At the PBEsol+DMFT level, the neutral Mn vacancy in tetragonal MnPd5Bi (P4/mmm, #123) (28-atom supercell) shows a max. long-lived d moment (PM state) of 4.201 μ_B and a maximum instantaneous local moment of a d shell of 4.272 μ_B.
At the PET-OMat-S (machine-learned potential) level, NpPt (Cmcm) shows a V/N of 22.6 Å³ per atom.
According to r2SCAN+D3(BJ), triclinic Bi3SbSe8 (P1, #1) has a V/N of 29.1 Å³ per atom.
At the r2SCAN meta-GGA level, BeHg4S5 (I-4) shows an E_form of -0.38 eV/atom.
According to DFT (PBEsol), the (001) surface of FeCo4Ni4 (I4/mmm) (3.5 Å film) has a surface energy of 2.79 J/m2.
According to HSE06 hybrid DFT, the neutral Se vacancy (site 3 of 6) in triclinic RaGa2SiSe6 (P1, #1) (30-atom supercell) has a theoretical max. energy gap near E_F of 2.871 eV and a theoretical HOMO-LUMO energy gap ΔE_HL of 2.871 eV.
At the HSE12s level, tetragonal MgZr2Mo (P4/mmm, #123) shows a theoretical energy band gap of 0.00 eV.
At the DFT (PBEsol) level, a (110)-oriented film of MgPd2Cu (thickness of about 11 Å, with substitution of the outermost Cu by Mn) shows an electronic DOS in a window of about ±0.2 eV centered on the Fermi energy of 0.357 states/eV per atom and a maximum spin magnetic moment on a single atom of 4.076 μ_B.